Compound & Case & Method & Remark & Result \\
\hline
amorphous SiO$_{2}$ with 4.1 OH/nm² & reaction OH* + CF3C2H4SH → C3H4F3S* + H2O, simulation cell cross-section 1.45 nm² & rev-vdW-DF2//r²SCAN+rVV10 & r2SCAN+rVV10 missed its lab check on barriers; an unconfirmed saddle; one patch of a glass that a learned potential made; the slab has a lower form & activation barrier from the adsorbed state 1.39 eV; ΔE‡ relative to the separated reactants 0.71 eV \\
Si(100)-(2×1), with one H on each dimer atom & etch step (*Si)SiBr3 → *SiBr + SiBr2(g) (SiBr2 leaving; once the site has reacted with 2 HBr), 1.18 nm² cell & HSE06-D3(BJ)//r²SCAN+rVV10 with a ωB97M-V cluster correction & r2SCAN+rVV10 missed its lab check on barriers; the saddle may be that of another motion & reaction barrier 1.25 eV; overall activation barrier including desorption (largest uphill energy difference from any state to a later one) 1.68 eV \\